SevenNet-l3i5 (machine-learned potential) run on triclinic CuB2SnO6 (P-1, no. 2), neutral copper antisite on the boron site, 30-atom simulation cell, with respect to the elemental phases finished: formation energy = 6.25 eV
optPBE-vdW run on tetragonal Hf2PdAg3 (P4mm, no. 99), neutral silver antisite on the hafnium site (next to 9 Ag and 1 Pd), 24-atom simulation cell, with respect to the elemental phases finished: formation energy = 0.50 eV
MACE-MPA-0 (machine-learned potential) run on Mg3ZnSn2O8 (Imm2), neutral Mg interstitial, 28-atom cell, from the pure elements finished: formation energy = 1.46 eV
AM05 run on cubic BaY2O4 (barium yttrium oxide) (Fd-3m, no. 227), neutral native yttrium interstitial, 28-atom simulation cell, with respect to the elemental phases (remark: doubtful: it includes the strain energy of another functional's geometry) finished: formation energy = 2.90 eV
SevenNet-0 (machine-learned potential) run on Au3Ag3Al2 (P-62m), neutral O interstitial, 24-atom cell, from the pure elements finished: formation energy = -1.18 eV
HSE run on BaNi2Ga2 (I4/mmm), neutral Ni vacancy, 25-atom cell, from the pure elements (remark: doubtful: it includes the strain energy of another functional's geometry) finished: formation energy = 0.12 eV
HSE run on trigonal In2CuAu3Sn3 (P3m1, no. 156), neutral indium vacancy defect (4-fold site), 36-atom simulation cell, with respect to the elemental phases (remark: doubtful: it includes the strain energy of another functional's geometry) finished: formation energy = 0.85 eV
LDA run on MgTi2Pd4Zn (R-3m), neutral Mg vacancy, 32-atom cell, from the pure elements (remark: doubtful: it includes the strain energy of another functional's geometry) finished: formation energy = 2.76 eV
BEEF-vdW run on tetragonal Sr2Ir4ZnSn3 (P-4m2, no. 115), neutral iridium antisite on the tin site (4-fold site), 30-atom simulation cell, with respect to the elemental phases (remark: doubtful: it includes the strain energy of another functional's geometry) finished: formation energy = 1.09 eV
r²SCAN run on FeCoPtNi5 (P4/mmm), neutral Ni vacancy (next to 4 Fe and 8 Ni), 32-atom cell, from the pure elements (remark: doubtful: it includes the strain energy of another functional's geometry) finished: formation energy = 1.45 eV
HSE run on Ga8P6AsSb (Amm2), neutral Ga-on-P antisite (site 3 of 3), 32-atom cell, from the pure elements (remark: doubtful: it includes the strain energy of another functional's geometry) finished: formation energy = 2.52 eV
GGA-PBEsol run on orthorhombic Sr4TiCoO8 (Cmmm, no. 65), neutral oxygen vacancy defect (next to 1 Co), 28-atom simulation cell, with respect to the elemental phases (remark: doubtful) finished: formation energy = 2.63 eV